DFT results

When Ca2H3NO6 (P-62m) is calculated with r2SCAN meta-GGA, the m$_e$* is 1.97 m_0.
We ran r2SCAN meta-GGA on spinel MgIn$_2$O$_4$ (Fd-3m) and found that its cell volume per atom is 12.8 Å³/atom.
We ran optB86b-vdW on W$_4$As$_3$Te$_2$Cl$_3$ (Pm) (remark: doubtful: it includes the strain energy of another functional's geometry) and found that its E$_f$ is -0.09 eV/atom.
When Al$_2$InAs (P6$_3$/mmc) (under 2 GPa pressure) is calculated with DFT (PBEsol), the a-axis lattice constant is 4.782 Å, the lattice parameter c is 8.305 Å, the crystal density is 4.921 g/cm^3, the mean NN distance is 2.729 Å and the avg. NN distance at the Al site (11 neighbors) is 3.027 Å.